Computed values

* Ti₄InGeC₂(112̄0) in P6̄m2, 7.7 Å thin film: HISS vacuum work function 3.39 eV
* Pt2SnBi, (001) film, about 15 Å thick ({10-10} on the underlying hexagonal axes): r²SCAN vacuum work function 4.25 eV
* Ca₄ZrPd₅, (110)-cut slab, approximately 10 Å thick, {110} in cubic notation, with lanthanum replacing the outermost calcium: HSE06 vacuum work function 2.90 eV
* Mn₂TiS₄(110) in C2/m, 9.4 Å thin film: r²SCAN (remark: doubtful) vacuum work function 5.00 eV
* Mg8Au3Bi2 in Cmmm, (010) surface, 7.3 Å film: HSE06 vacuum work function 4.31 eV
* Nb₅Te₄(110) in I4/m, 7.3 Å thin film: PBEsol vacuum work function 3.79 eV
* CaPtGe(001) in P2₁/c, 3.5 Å thin film: PBEsol vacuum work function 3.54 eV
* Nb₃Se₂ in I4/mmm, two-dimensional (2D) nanosheet, number of layers: 3: rVV10 vacuum work function 4.13 eV
* Sc₃AgAl₃Ge₂(101̄0) in P6̄2m, 5.8 Å thin film: vdW-DF3-opt2 vacuum work function 3.64 eV
* Fe4Pt2Pd3 in C2/m, (100) surface, 12.0 Å film: PBEsol vacuum work function 4.65 eV
* NiAsO4 in I41md, (100) surface, 9.3 Å film: GAM vacuum work function 7.16 eV
* MgGa2 in P63/mmc, (0001) surface, 3.4 Å film: HISS vacuum work function 4.23 eV
* YFe₄As₂(100) in P4₂/mnm, 3.6 Å thin film: HISS (remark: doubtful) vacuum work function 4.27 eV
* Pt2NiAl4 in R-3m, (10-10) surface, 3.6 Å film: HSE06 vacuum work function 4.10 eV
* Ti₄FeRh(101) in P4/mmm, 11.4 Å thin film: r²SCAN+rVV10 vacuum work function 3.39 eV
* MnFe₃Ni(112̄0) in R3m, 4.8 Å thin film: PBEsol (remark: doubtful) vacuum work function 4.24 eV
* Zr₃FeCu(100) in C2/m, 7.8 Å thin film: HSE06 vacuum work function 2.77 eV
* Hf₃Si(111) in Pm3̄m, 12.2 Å thin film: HSE06 vacuum work function 4.04 eV
* Pt₇Ag₂(0001) in P3̄1m, 6.9 Å thin film: SCAN+rVV10 vacuum work function 5.82 eV
* In₂CoNiSb₂(112̄0) in R3m, 6.5 Å thin film: r²SCAN vacuum work function 4.54 eV
* Pt₂Pd₄In(110) in C2/m, 10.7 Å thin film: PBEsol vacuum work function 4.94 eV
* Ti₂RhN(112̄0) in R3̄m, 7.3 Å thin film: PBEsol vacuum work function 3.58 eV
* Pd₄Au₃, (001)-cut slab, approximately 10 Å thick, {110} in cubic notation, with platinum replacing the outermost palladium: PBEsol vacuum work function 5.31 eV
* Y₅SiSe₄(100) in I4/m, 4.5 Å thin film: HSE06 vacuum work function 2.79 eV